Computed values

At the r2SCAN level, Ag4Mg2Sr3 (space group C2/m) shows a mean net atomic charge of Sr from Bader analysis of 1.33 e, a mean net atomic charge of Mg from Bader analysis of 1.11 e and a mean net atomic charge of Ag from Bader analysis of -1.55 e.